Calculated properties

V2Rh3Ir3 (P-6m2)
functional: DFT-r2SCAN
ρλ product along the least favorable axis: 13.1 ×10⁻¹⁶ Ω m²

Fe5V4Ti (P4/mmm, no. 123)
functional: DFT-r2SCAN
ρλ product along the least favorable axis: 11.2 ×10⁻¹⁶ Ω m²
current spin polarisation P: 56 %